Formula  Space group  Theory  Heat of formation [eV atom⁻¹]
MnO3P  C2/m, No. 12  rev-vdW-DF2  -1.7